Calculated properties

Al2Ti2GeO9 (C2/c); DFT (r2SCAN); density 4.54 g/cm³; energy above competing phases 40 meV/atom; cohesive energy 6.23 eV/atom
PaTh₃C₄ (R3̄m); DFT (r2SCAN); density 10.86 g/cm³; energy above competing phases -4 meV/atom; cohesive energy 7.30 eV/atom; states at Fermi level 0.32 per eV per atom
CuYO₂ (Pnnm); r2SCAN+U; density 5.77 g/cm³; energy above competing phases 144 meV/atom
VCu₃O₄ (I4̄2m); DFT (r2SCAN); density 5.53 g/cm³; energy above competing phases 53 meV/atom; cohesive energy 4.81 eV/atom
VO₅As (C2); r2SCAN+U; density 4.00 g/cm³; energy above competing phases 13 meV/atom
In4SbP3 (P-4m2); r2SCAN+rVV10; density 5.07 g/cm³; energy above competing phases 35 meV/atom; cohesive energy 3.28 eV/atom
Cu2Ta4O11 (C2/c); r2SCAN+U; density 8.17 g/cm³; energy above competing phases 22 meV/atom
CdTe₂ (Cc); r2SCAN+rVV10; density 5.84 g/cm³; cohesive energy 2.38 eV/atom